{"compound": "pre-abstraction complex for IrCl₃ + CH₃ → IrCl₂ + CH₃Cl (gas phase)", "system": "S = 3/2", "method": "PBE0-D3(BJ)//ωB97X-D3(BJ)", "remark": "not checked against measurements; strong spin-orbit coupling is left out", "H − H(separated reactants) at 298 K [kJ/mol]": -183.1}
{"compound": "an intermediate of the gas-phase ligand exchange Ga(C2H5)3 + AlH3 → GaH(C2H5)2 + AlH2(C2H5)", "system": "singlet, with both the old and the new bonds", "method": "r2SCAN-D4//ωB97X-D3(BJ)", "remark": "not checked against measurements", "H − H(separated reactants) at 298 K [kJ/mol]": -115.5}